Calculated properties

ordered In$_{0.5}$Al$_{0.5}$P$_{0.5}$As$_{0.5}$ (P3m1) / PBEsol / bulk modulus: 69 GPa
NbIr$_{3}$ (Pm-3m) / PBE / elastic stiffness constant C$_{44}$: 246.7 GPa / ν$_{H}$: 0.235 / longitudinal sound speed in the polycrystalline material: 5.643 km s⁻¹ / v$_{t}$ (polycrystal): 3.320 km s⁻¹ / Debye temperature (elastic): 443.8 K